DFT results

(1 1 1) ScAsO<sub>4</sub> surface [Cmmm, orthorhombic] | r2SCAN meta-GGA | ionization potential 7.52 eV